crystal	system	functional	remark	initial-state part of the N 1s shift (relative to N bonded to 2 C and Si in gaseous SiH(NMe2)3, after adding the adsorbate-free surface's work function) [eV]
pristine TiN(100)	N atom (bonded to 2 C and Si) of intact adsorbed SiH(NMe2)3, adsorbed at a surface density of 0.86 × 10¹⁴ per cm²	r2SCAN ΔSCF on r2SCAN+rVV10 geometries	not checked against measurements	0.14